| crystal | space group | case | functional | remark | result |
|---|---|---|---|---|---|
| HfNb2Sn | P2_1/m | (100) face, 4.2 Å film | HSE | - | DOS within ~0.2 eV of E_F 0.833 states/eV per atom |
| Cu3Al | P6_3/mmc | - | GGA-PBEsol | - | DOS within ~0.2 eV of E_F 0.309 states/eV per atom |
| Pt5Cu | C2/m | (110) face, 8.0 Å film | r²SCAN | - | DOS within ~0.2 eV of E_F 1.314 states/eV per atom |
| Pt3Pd2Cu | P-3m1 | (10-10) face, 4.7 Å film | r²SCAN | - | DOS within ~0.2 eV of E_F 1.495 states/eV per atom |
| VCr3 | Cmcm | (001) face, 6.0 Å film | optPBE-vdW | - | DOS within ~0.2 eV of E_F 1.317 states/eV per atom |
| Pd3PtGe2 | C2/c | (001) face, 5.7 Å film | GGA-PBEsol | doubtful: this method may have relaxed the cell to another structure than the given one | DOS within ~0.2 eV of E_F 0.557 states/eV per atom |
| Zr4CuAs | P4/mcc | (101) face, 6.2 Å film | HSE | - | DOS within ~0.2 eV of E_F 0.809 states/eV per atom |
| HfZr3Au2 | P4mm | (110) face, 6.9 Å film | r2SCAN+rVV10+SOC | - | DOS within ~0.2 eV of E_F 1.390 states/eV per atom |
| MoPt3Pd3 | P6_3/m | (0001) face, 9.0 Å film | vdW-DF3-opt2 | - | DOS within ~0.2 eV of E_F 0.932 states/eV per atom |
| Rh2CoSe6 | - | (100)-cut slab, about 9 Å thick (on the ordered crystal's own axes), with Te for the outermost Se | LDA | doubtful: the average over energy may be far from the value at the Fermi level itself, and can even change the other way | DOS within ~0.2 eV of E_F 0.644 states/eV per atom |
| Ca2AuGa | Fm-3m | - | rMS-RPBEl | - | DOS within ~0.2 eV of E_F 0.548 states/eV per atom; mean Fermi velocity ⟨v_F⟩ 8.211 10⁵ m/s |
| Mg4Sc3Ag | P4/mmm | (110) face, 7.4 Å film | LDA | - | DOS within ~0.2 eV of E_F 1.224 states/eV per atom |
| Sc5SbSe5 | C2/m | (100) face, 17.3 Å film | HSE | - | DOS within ~0.2 eV of E_F 0.208 states/eV per atom |
| Co4AgAl5 | P4/mmm | - | GGA-PBEsol | - | DOS within ~0.2 eV of E_F 0.494 states/eV per atom; G_VRH 83.47 GPa; Young's modulus E in the Hill approximation 214.2 GPa; elastic stiffness coefficient c11 283.9 GPa; elastic stiffness coefficient c12 99.26 GPa; elastic stiffness coefficient c13 134.9 GPa |
| TiW2 | I4/mmm | (101) face, 11.9 Å film | r²SCAN | - | DOS within ~0.2 eV of E_F 0.796 states/eV per atom |
| Mg2La3Au3Sn | Amm2 | (010) face, 6.5 Å film | r2SCAN+SOC | - | DOS within ~0.2 eV of E_F 0.900 states/eV per atom |
| UCoAs2 | P4/nmm | (100) face, 3.9 Å film | GGA-PBEsol | - | DOS within ~0.2 eV of E_F 1.592 states/eV per atom; spin polarization ratio near the Fermi energy 75.48 %; largest on-site spin moment 1.071 μ_B |
| NiPt | P3m1 | (11-20) face, 8.0 Å film | HSE | - | DOS within ~0.2 eV of E_F 0.337 states/eV per atom; spin polarization ratio near the Fermi energy -38.10 %; largest on-site spin moment 1.440 μ_B |
| ZrMnPt2 | I-4m2 | (100) face, 7.8 Å film | r²SCAN | - | DOS within ~0.2 eV of E_F 0.641 states/eV per atom; spin polarization ratio near the Fermi energy -12.20 %; largest on-site spin moment 4.145 μ_B |
| BaMnFeAs2 | I-4m2 | (100) face, 7.9 Å film | HSE | - | DOS within ~0.2 eV of E_F 0.202 states/eV per atom; largest on-site spin moment 4.243 μ_B |
| Sr4Mg3Zn2 | C2/m | (110) face, 4.3 Å film | r2SCAN+rVV10 | doubtful | DOS within ~0.2 eV of E_F 0.933 states/eV per atom |
| Nb2IrPd | P4/mmm | - | LDA | - | DOS within ~0.2 eV of E_F 0.804 states/eV per atom; mean Fermi velocity ⟨v_F⟩ 5.059 10⁵ m/s |
| V4ZnGeC2 | P-6m2 | - | r2SCAN+rVV10 | - | DOS within ~0.2 eV of E_F 0.569 states/eV per atom |
| Ta3W4Mo2 | P-3m1 | (0001) surface, 16.5 Å film | HSE | - | DOS within ~0.2 eV of E_F 0.552 states/eV per atom |
| SrPtGe | P2_13 | (001) face, 13.2 Å film | HISS | - | DOS within ~0.2 eV of E_F 0.261 states/eV per atom |
| Sc4TiSb5 | I4/mmm | - | r²SCAN | - | DOS within ~0.2 eV of E_F 0.372 states/eV per atom |
| NbRh2Al | P4/mmm | (110) surface, 8.1 Å film | r2SCAN+rVV10 | - | DOS within ~0.2 eV of E_F 0.809 states/eV per atom |
| Rh3Pt7 | C2/m | - | HISS | - | DOS within ~0.2 eV of E_F 1.174 states/eV per atom |
| Hf3Rh2NiGa3 | P-62m | - | SOGGA | - | DOS within ~0.2 eV of E_F 0.518 states/eV per atom |
| Sc3Ir2Co | P-3m1 | (10-10) face, 7.7 Å film | HISS | - | DOS within ~0.2 eV of E_F 0.315 states/eV per atom; spin polarization ratio near the Fermi energy 11.95 %; largest on-site spin moment 1.763 μ_B |
| MgYPt2Si2 | P-3m1 | (11-20) face, 4.2 Å film | r2SCAN+SOC | - | DOS within ~0.2 eV of E_F 0.573 states/eV per atom |
| Ti4MoIr5 | P4/mmm | (110) face, 8.1 Å film | MS0 | - | DOS within ~0.2 eV of E_F 0.773 states/eV per atom |